non-crystalline In–Ga–Zn oxide with [In]:[Ga]:[Zn] = 2:1:3, Zn atom (neighbours O at 1.90, 1.94 and 2.09 Å; H at 1.70 Å; nearest metal In at 3.04 Å; 1.7 Å from the defect) at an O vacancy holding one H (charge 0; as H on metal; the missing O was bonded to 2 In and 1 Zn; nearest metals Zn at 1.8 Å, In at 2.1 Å, In at 2.3 Å, In at 3.4 Å and Zn at 3.4 Å) / r2SCAN (remark: a learned potential made the glass; it may ionize in a larger cell; this form is never the stable one in HSE06) / N$_{s}$↑ − N$_{s}$↓ in the atom's PAW sphere: 0.010 electrons / on-site p spin magnetisation within the PAW radius: 0.012 electrons / d-projected spin population within the atomic PAW sphere: 0.004 electrons
SiHCl$_{3}$ adsorbed on W(110)-(2×1)-O with 0.5 ML O in threefold hollows, non-dissociative adsorption, θ = 0.88 nm⁻² / r2SCAN+rVV10 (remark: at best metastable, as a reacted form is lower in r2SCAN+rVV10) / min. nonbonded d(Cl···W), Cl in adsorbate, W in surface: 3.52 Å / largest Δd(Si-Cl) on adsorption: 0.013 Å / largest Δd(Si-H) on adsorption: -0.003 Å